At the GW (G₀W₀@PBE) level, rock-salt LiCl in Fm-3m (under biaxial strain of -1% in the (001) plane) shows a calculated electronic band gap of 9.14 eV. In the lab, unstrained LiCl (rock salt, Fm-3m) shows a band gap of 9.4 eV (mostly low-temperature values).